First-principles data

| Formula | Case | Functional | Remark | Result |
|---|---|---|---|---|
| amorphous In-Ga-Zn oxide (In:Ga:Zn = 1:3:2) | In atom (bonded to 5 O; 3.95 Å from the defect) at interstitial H (charge +1; as a hydroxyl; nearest metals Zn at 2.5 Å, In at 2.7 Å, Zn at 2.8 Å, Ga at 3.0 Å and Zn at 3.0 Å) | DFT (r2SCAN) | such values missed their lab check, which had only other elements; a learned potential made the glass | quadrupole coupling constant C_Q of ¹¹⁵In 414 MHz; EFG asymmetry parameter η 0.13 |
| Al(CH3CH(CH2)CH3)I2* on Al-terminated Al3Ti(110) | - | rev-vdW-DF2 | an adsorbate has partly split; some starts fell apart, so it may be short-lived | ZPE change on adsorption -0.01 eV; Bader net charge Q_ads -1.06 e; change in work function due to adsorption of one adsorbate per 1.4 nm² 0.28 eV; largest harmonic frequency of the adsorbed species 2988 cm-1 |
| binding of C6H4O2²⁻ to [Zn(C6H4O2)(H2O)4] in water to give [Zn(C6H4O2)2]²⁻ and 4 H2O | ligand, in any protonation state: catecholate | LC-ωPBE-D3(BJ)/SMD//B3LYP-D4 with no outer waters | the same calculation in ωB97M-V/SMD missed its lab check; the method's mean absolute error on like measurements is 8.8 log units | log10 of the association constant at 25 °C 26.3 |
| gas-phase reaction Hhfac → hfac + H | Hhfac: hexafluoroacetylacetone (enol), hfac: hexafluoroacetylacetonate | optB88-vdW//PBE0-D3(BJ) | not checked against measurements | ΔrH(298 K) 414.2 kJ mol⁻¹ |